CdPb3Te2S2 (Pmmm); AM05; volume per atom: 28.7 Å^3/atom